First-principles data

| Compound | System | Functional | Zero-point vibrational energy (ZPVE) correction to the barrier height from the adsorbed state [eV] | Zero-point energy difference, transition state minus isolated reactants [eV] | ΔZPE for reactant adsorption [eV] | Zero-point vibrational energy (ZPVE) correction to the reaction energy, with reactants and products at infinite separation [eV] |
|---|---|---|---|---|---|---|
| (101)-oriented α-cristobalite SiO<sub>2</sub> with 4.9 single surface silanol groups per square nanometer | etch step (*O)3SiCl + HF(g) → (*O)3SiF + HCl(g) (HF replacing Cl), 1.63 nm² cell | r2SCAN+rVV10 | -0.07 | 0.01 | 0.08 | -0.03 |